NaH2N in #82 by HSE06 → theoretical direct band gap 3.494 eV
Pt3Pd in #123, fixed PdNi3 cell by PBE → electronic DOS in a window of about ±0.2 eV centered on the Fermi energy 1.112 states/eV per atom, mean magnitude of the group velocity on the Fermi surface 4.965 10⁵ m/s